Computed values

| Compound | Symmetry | Case | Theory | Remark | Result |
|---|---|---|---|---|---|
| reaction Ta((CH3)3CN)(N(CH3)2)3(g) + 3 [Al(CH3)2Cl]2(g) → Al3Ta(s) + 3 Al(CH3)Cl2(g) + CH3C(CH2)CH3(g) + 3 CH3NCH2(g) + 5/4 C2H4(g) + HCN(g) + 3/2 H2(g) + 11/2 CH4(g) | - | - | rev-vdW-DF2 | this method missed its lab check, putting depositions too far uphill | electronic reaction energy 8.13 eV; reaction free energy with each gas at 1 bar (200 °C) -0.63 eV; reaction free energy with each gas at 1 bar (300 °C) -2.27 eV; reaction free energy with each gas at 1 bar (400 °C) -3.88 eV |
| Ti₂N | P4₂/mnm, #136 | Cl interstitial (Clᵢ), Cl on the N site with the host atom pushed off it, p(Cl₂) = 1 bar, assuming no compound formation | RPBE on rescaled r2SCAN geometries | not checked against measurements; the lowest interstitial has a host atom off its site, which may take a high barrier to reach; in the undisturbed crystal it would dissolve less, bind to vacancies more strongly and perhaps move faster | log10 of the solubility in Cl atoms per host atom (100 °C) -33.9; log10 of the solubility in Cl atoms per host atom (400 °C) -20.8; log10 of the solubility in Cl atoms per host atom (800 °C) -14.7 |
| Ir(111) covered by a quarter monolayer of fcc-hollow O in a (2×2) structure | - | band of the antisymmetric Ru-C stretch of CH bonded to two C and Ru (4 modes per cell) at the reacting site after the step RuCp2 → C10H9Ru* + H* (RuCp2 dissociates at a C-H bond of a ring), simulation cell of 1.0 nm² | r2SCAN+rVV10 | the product may have lower forms | mean length of the stretching bonds 2.193 Å; Cartesian force constant between the bond's two atoms (along the bond) 5.8 eV/Å²; share of the named motion in the band 69 % |
| elementary step Si₂H₆* → SiH₃SiH₂* + H* on CoSi(100) (Co/Si termination) precovered with 1.9 cyclopentadienyl (Cp) per nm² | - | A = 1.56 nm² | harmonic transition-state theory on optB88-vdW//rev-vdW-DF2 | the same calculation in rev-vdW-DF2 missed its lab check on clean surfaces' barriers; it may split as it lands | log10 of the forward rate constant in s⁻¹ (200 °C) 11.2; log10 of the forward rate constant in s⁻¹ (300 °C) 11.5; log10 of the forward rate constant in s⁻¹ (400 °C) 11.8 |
| reaction Rh(CH2CHCH2)(CO)2* → Rh(CH2CHCH2)(CO)* + CO* on Si-terminated MnP-type RhSi(011) (axes b < a < c) precovered with 3.8 CH2CHCH2 per nm² | - | A = 1.58 nm² | rev-vdW-DF2 | this method missed its lab check on clean surfaces' barriers; the layer has a lower arrangement that the search missed; the layer rearranges into a higher form than its reference, and a lower one may exist; any barrier to entering the layer is left out | energy of the transition state relative to the gas-phase reactant -1.39 eV |
| CCHCHCHCC/RuAl(110) with mixed Al/Ru termination | - | - | RPBE//rev-vdW-DF2 | the same calculation in rev-vdW-DF2 missed its lab check | formation energy (against CH4(g) and H2(g)) 8.06 eV |
| a single Mn adatom at a close-packed step of V(110) | - | - | transition-state theory on PBEsol | the same calculation in r2SCAN+rVV10 missed its lab check on barriers; functionals disagree on its spin | rate per path of hopping along the step's foot (25 °C) 1.9e+08 s⁻¹; rate per path of hopping along the step's foot (100 °C) 1.5e+09 s⁻¹; rate per path of hopping along the step's foot (250 °C) 1.5e+10 s⁻¹; rate per path of hopping along the step's foot (400 °C) 5.2e+10 s⁻¹ |
| bare rutile GeO₂(110) | - | ordered monolayer of the thiol C6H6S (R-SH → RS* + H*, R = phenyl, H* on a surface anion), grafting density 4.2 molecules/nm², 3 per simulation cell | r2SCAN+rVV10 on rev-vdW-DF2 geometries | this kind of calculation missed its lab check; sensitive to the slab's thickness; such changes were mostly too negative; not every molecule is bonded to the surface; protons moved, so the layer isn't quite the equation's product | change in work function on coating (the step in the vacuum level, with no band bending) -1.47 eV |